Sc2BiLaO6 (space group No. 44) by HSE06 hybrid DFT => calculated band gap 4.14 eV
Tl2MgCaBrCl5 (space group No. 1), under 2 GPa by DD-r2SCANH => calculated band gap 5.59 eV
RaSrBr4 (space group R-3m), +1% biaxial strain in the (0001) plane by M08-SO => calculated band gap 6.31 eV
infinite-layer SrCuO2 (space group P4/mmm), +2.25% uniaxial strain along [100] by WC => calculated band gap 0.00 eV [experiment: unstrained SrCuO2 (phase not stated): optical gap 1.8 eV]
AlTlO2 (space group No. 194) by MS0 => calculated band gap 0.00 eV
IrMgNaH6 (space group No. 216) by RS-DDH => calculated band gap 5.43 eV
BaClBr (space group No. 62) by DFT (PBEsol) => calculated band gap 4.82 eV
NiMg2N2 (space group No. 12), (001) biaxial strain, ε_∥ = +3%, ε_⊥ = 0 by r2SCAN meta-GGA => calculated band gap 0.00 eV
CoIr3Sb4TeSe3 (space group R3) by revPBE0 => calculated band gap 2.10 eV
LuZr3 (space group P-6m2) by HISS+SOC => calculated band gap 0.00 eV
ScLuRb2S4 (space group No. 164) by HSE06 hybrid DFT => calculated band gap 3.02 eV
Cu2SiSe3 (space group No. 44), lattice fixed to that of Cu2SiS3 by r2SCAN meta-GGA (remark: doubtful: the gap is so narrow that the bands may be crossed or inverted) => calculated band gap 0.09 eV